## Sn$_{2}$Pt$_{4}$YCa(11$\bar{2}$0) slab [P$\bar{6}$m2], 6.8 Å thick film
HISS results
theoretical band gap: 0.00 eV

## Ni$_{4}$MnGe, (100)-oriented slab, film thickness ~11 Å, plane indexed on the ordered lattice, Pd replacing the outermost Ni atoms
hybrid DFT (HSE06) results
theoretical band gap: 0.00 eV

## MgPd6Ga8 [R-3], (10-11) surface, 11.8 Å film
DFT (PBEsol) results
theoretical band gap: 0.00 eV

## Sc3As2S, (010) film, about 8 Å thick, with La for the outermost Sc
hybrid DFT (HSE06) results
theoretical band gap: 0.00 eV